Simulation summary

| Crystal | Space group | System | Method | Remark | Result | measured |
|---|---|---|---|---|---|---|
| Ta$_{8}$AsS (001) | Pmma | - | r2SCAN | - | surface energy 0.1 J/m2 | - |
| PrAlO$_{3}$ (praseodymium aluminum oxide) | R$\bar{3}$c | - | r2SCAN | - | shear modulus 125 GPa; Young's modulus 311 GPa | - |
| Sc4ThGeN3 | Cmcm | - | r2SCAN | - | formation energy -1.7 eV/atom | - |
| TiNbTc intermetallic | P3m1 | (11$\bar{2}$0) face | r2SCAN | - | work function 4.3 eV | - |
| ErNiAl4Ge2 | R-3m | - | LDA | - | volume 17 Å³/atom | - |
| Mg$_{35}$Se (magnesium selenide) | P3m1 | - | r2SCAN | - | volume 22 Å³/atom | - |
| Mg$_{2}$Cu$_{3}$Be intermetallic | P6$_{3}$/mmc | (0001) face | PBEsol | - | surface energy 1.6 J/m2 | - |
| Yb$_{2}$Pd$_{6}$Si (ytterbium palladium silicide) | R$\bar{3}$m | - | LDA | the magnetic order is undecided | largest atomic moment 0.24 μB; magnetisation 0.04 T; size of the spin polarisation at Fermi level 79 %; lead of parallel spins over the best other order 0.0 meV per magnetic atom | - |
| SrO (strontium oxide) | R3m | - | r2SCAN | - | magnetic moment 0.0 μB/atom | - |
| LiSr3AlSb2Se2 | P2/m | - | r2SCAN | - | density 4.40 g/cm³; energy above competing phases 5 meV/atom; cohesive energy 3.80 eV/atom | - |
| Tc$_{3}$Ge (technetium germanide) | P6$_{3}$/mmc | - | r2SCAN | the magnetic order is undecided | largest atomic moment 0.45 μB; magnetisation 0.00 T; size of the spin polarisation at Fermi level 0.00 %; lead of parallel spins over the best other order -3 meV per magnetic atom | - |
| Y$_{2}$RuPd intermetallic | P4/mmm | - | r2SCAN | - | magnetic moment 0.0 μB/atom | - |
| TiMo$_{3}$Te$_{8}$ (titanium molybdenum telluride) | P$\bar{3}$m1 | - | r2SCAN+D4 | - | magnetic moment 0.0 μB/atom | - |
| Ce$_{2}$Ta$_{2}$C$_{3}$ (cerium tantalum carbide) | Cmmm | - | r2SCAN | - | density 10.93 g/cm³; energy above competing phases 125 meV/atom; cohesive energy 7.12 eV/atom; states at Fermi level 0.79 per eV per atom | - |
| In4SnSe2S6 | Cm | - | r2SCAN+rVV10 | - | formation energy -0.7 eV/atom | - |
| MoGaGe | P6122 | - | r2SCAN | - | magnetic moment 0.0 μB/atom | - |
| Ag$_{3}$Br$_{4}$ (silver bromide) | R$\bar{3}$m | - | r2SCAN+rVV10 | - | formation energy -0.4 eV/atom | - |
| Na$_{7}$TlCl$_{8}$ (sodium thallium chloride) | R$\bar{3}$m | - | the study of doping limits (r2SCAN+rVV10, against HSE06's band edges) | - | n-type doping limit below the conduction-band bottom 0.65 eV; p-type doping limit above the valence-band top 0.85 eV | - |
| Cd$_{30}$SnSe$_{21}$S$_{11}$ | Cm | - | HSE06 | - | computed least direct gap 1.44 eV | - |
| Sr$_{3}$Bi$_{2}$O$_{6}$ (strontium bismuth oxide) | R$\bar{3}$ | - | HSE06 | - | computed least direct gap 3.92 eV; computed band gap with spin-orbit coupling 3.83 eV | - |
| Gd3GaO6 | Cmc21 | - | r2SCAN+U, at the ground state's structure | - | estimated depth of Ce³⁺'s 5d level below the conduction band -0.03 eV | - |
| L12 MnNi3 | Pm-3m | - | r2SCAN | - | magnetic moment 1.4 μB/atom | saturation moment per atom = 1.1 μB (Cu3Au type, 0 K, ordered) |
| Rb$_{2}$NaCa$_{4}$CuI$_{12}$ | C2/m | - | r2SCAN | - | density 3.71 g/cm³; energy above competing phases 27 meV/atom; cohesive energy 3.11 eV/atom | - |
| AlF (aluminum fluoride) | F$\bar{4}$3m | - | r2SCAN | - | density 1.85 g/cm³; energy above competing phases 1631 meV/atom; cohesive energy 3.18 eV/atom | - |